Computed values

* hydroxylated α-cristobalite SiO2(101) (single silanols, 4.9 OH/nm²), band of the C-C stretch of CH bonded to two C and Ru (the lower in wavenumber of 2 such; one mode per cell) at the reacting site before the step O-Ru(C5H5)* + HCOOH → O-Ru(O2CH)* + CpH (earlier: RuCp2 binds at O-H and loses Cp as CpH), 1.6 nm² cell: r2SCAN+rVV10 (remark: not checked against measurements) infrared intensity (per cell, field normal to the surface) 5.6 km/mol
* Si(001)-2×1 with all other surface sites capped by H, band of the Ge-Si stretch of SiH3 bonded to Ge (one mode per cell) at the reacting site after the step SiH3Cl(g) → SiH3* + Cl* (at neighbouring atoms of two dimers in one row (bare Ge and bare Ge)), 2.4 nm² cell: r2SCAN+rVV10 (remark: not checked against measurements; the product may have lower forms) infrared intensity (per cell, field normal to the surface) 0.0 km/mol
* bare ruthenium (0001) substrate, band of the skeletal bend at CH bonded to two C and Ru (mixed with the Ru-C stretch of CH bonded to two C and Ru; the lower in wavenumber of 2 such; one mode per cell) at the reacting site after the step C5H5* → C5H4* + H* (earlier: Cp is adsorbed alone), 1.0 nm² cell: PBEsol (remark: not checked against measurements; the product may have lower forms) infrared intensity (per cell, field normal to the surface) 0.0 km/mol
* NH2/NH-terminated β-Si3N4(0001) (6.0 NH2 nm⁻², 6.0 NH nm⁻²), band of the N-H stretch of weakly hydrogen-bonded NH bonded to two Si (3 modes per cell) at the reacting site before the step N-H* + HfCl4 → N-HfCl3* + HCl, 1.5 nm² cell: rev-vdW-DF2 (remark: not checked against measurements) infrared intensity (per cell, field normal to the surface) 37 km/mol